DFT results

compound; space group; functional; elastic shear modulus [GPa]; Young modulus [GPa]
manganese zinc carbide (Mn₃ZnC); Pm-3m; DFT-r2SCAN; 92; 221
magnesium indium aluminum telluride (MgInAlTe₄); I-4; DFT-r2SCAN; 15; 39